[DFT (PBE)] MoGeSi [Pmn21], (100) surface, 8.4 Å film: work function = 4.67 eV
[RPBE] PtNiSi2 [Pmn21], (100) surface, 5.3 Å film: work function = 4.57 eV
[PBE+D3(BJ)] NaTl [Pm-3m], (110) surface, 8.1 Å film: work function = 3.16 eV
[DFT (PBEsol)] intermetallic CdAl2, (100)-oriented slab, ~7 Å thick ({110} of the parent cubic lattice), outermost Cd replaced by Mg: work function = 3.68 eV
[revPBE] hafnium zirconium titanium nitride (HfZrTiN3) [Imm2, No. 44], (010) face, t_film = 8.9 Å: work function = 1.93 eV
[r²SCAN+rVV10] titanium monoaluminide (TiAl) [P4/nmm, No. 129], (100) face, t_film = 5.6 Å: work function = 3.64 eV
[r2SCAN meta-GGA] ZrTi2N2O [I4mm, No. 107], (110) face, t_film = 4.4 Å: work function = 2.44 eV
[DFT (PBEsol)] CoFe [P-6m2], (11-20) surface, 6.1 Å film: work function = 4.11 eV
[optB88-vdW] intermetallic AuSn4, (001)-oriented slab, approximately 10 Å thick, with Pd on the outermost Sn sites: work function = 4.77 eV
[DFT (PBEsol)] vanadium rhenium silicide (VReSi4), (100)-oriented slab, approximately 8 Å in thickness, {001}-oriented in the parent tetragonal frame, gallium in place of the outermost silicon: work function = 3.66 eV
[DFT (PBE)] zirconium platinum silicide (ZrPtSi2) [Pmn2_1, No. 31], (100) face, t_film = 4.1 Å: work function = 4.47 eV
[AM05] intermetallic FeCoPd [I4mm, No. 107], (100) face, t_film = 7.0 Å: work function = 3.99 eV
[vdW-DF-C09] TiNb2N3 [Cmcm], (010) surface, 7.6 Å film: work function = 3.36 eV
[vdW-DF2] WGeSi [Cmmm, No. 65], (100) face, t_film = 7.0 Å: work function = 4.38 eV
[r2SCAN meta-GGA] L12 ScIn3, (111) face, t_film = 7.7 Å: work function = 4.06 eV
[DFT (PBEsol)] indium gallium carbide (InGa3C3) [P-6m2, No. 187], (11-20) face, t_film = 5.2 Å: work function = 4.37 eV
[DFT (PBE)] intermetallic MgIn5 [P-62m, No. 189], (10-10) face, t_film = 20.2 Å: work function = 3.88 eV
[r2SCAN meta-GGA] ordered W0.6Mo0.4 [C2/m, No. 12], (100) face, t_film = 12.8 Å: work function = 4.39 eV
[DFT (PBEsol)] Pt2GeSi, (100) film, about 10 Å thick ({110} on the underlying tetragonal axes), with Sn for the outermost Ge (remark: doubtful): work function = 4.34 eV
[r2SCAN meta-GGA] vanadium tantalum carbide (VTaC2) [P4/mmm, No. 123], (110) face, t_film = 10.9 Å: work function = 3.84 eV
[DFT (PBE)] β-iron monoboride, (001) face, t_film = 4.0 Å: work function = 4.73 eV [measured: FeB (Pnma): work function = 3.6 eV]
[DFT (PBE)] intermetallic NbAl [P-6m2, No. 187], (11-20) face, t_film = 7.3 Å: work function = 3.82 eV
[DFT (PBEsol)] In, (110) film, about 10 Å thick: work function = 3.76 eV
[DFT (PBEsol)] intermetallic MgSc2Al [Fm-3m, No. 225], (110) face, t_film = 4.9 Å: work function = 3.96 eV